[r2SCAN meta-GGA] Ag1 Rb1 Se2 Zn1 (C2/m), Cd_Ag defect, substituted fraction x = 1/6: substitution energy = 0.92 eV
[r2SCAN meta-GGA] Ba1 O1 Sb2 Sr3 (I4mm), N_O defect, substituted fraction x = 1/5: substitution energy = 5.10 eV
[r2SCAN meta-GGA] Ir4 La2 Sb1 Sn3 (C222), Ba_La defect, substituted fraction x = 1/6: substitution energy = 1.05 eV
[SOGGA11] Hf1 N2 O1 Ti1 (I4mm), vanadium on the titanium site, substituted fraction x = 1/5: substitution energy = 1.91 eV
[PET-OMat-S (machine-learned potential)] Al2 As3 In2 P1 (Amm2), Sn_As defect (site 1 of 2), substituted fraction x = 1/12: substitution energy = 1.68 eV
[r2SCAN meta-GGA] LaScIn (P4/nmm), Sn substituting for In, 1 in 8: substitution energy = -0.80 eV
[DFT (PBEsol)] Al2 Si3 U3 (I4cm), Nb_U defect (10-fold site), substituted fraction x = 1/12: substitution energy = -1.17 eV
[OFR2] Au1 La2 Mg4 Pd1 (Amm2), Ni_Au defect, substituted fraction x = 1/4 (remark: doubtful: it includes the strain energy of another functional's geometry): substitution energy = 1.12 eV
[HSE06 hybrid DFT] In1 O8 V2 Y1 (I-4m2), Mo_V defect (site 2 of 2), substituted fraction x = 1/8 (remark: doubtful: it includes the strain energy of another functional's geometry): substitution energy = 3.19 eV
[HSE06 hybrid DFT] GeSiCSn (Cm), Al substituting for Ge (site 1 of 3), 1 in 6: substitution energy = 0.84 eV
[DFT (PBEsol)] Ge3 Y5 (Fmmm), Zn_Ge defect (9-fold site), substituted fraction x = 1/12: substitution energy = 1.47 eV
[r2SCAN meta-GGA] Al1 In2 N4 Sc1 (Amm2), Cd_Sc defect, substituted fraction x = 1/4: substitution energy = 6.06 eV